First-principles data

monoclinic GaAl4As2Sb3(010) surface in #8, t_film = 6.3 Å by HISS+SOC -> conduction band minimum below the vacuum level 4.77 eV
monoclinic bismuth sulfide bromide in #11, 2D form, layer count 2 by TASK -> VBM depth below vacuum 6.89 eV